DFT results

## niobium titanium tungsten oxide (Nb2TiWO8) (space group Cm, No. 8), [001] axis strained uniaxially by -0.75%
PBEsol results
V/N: 12 Å^3/atom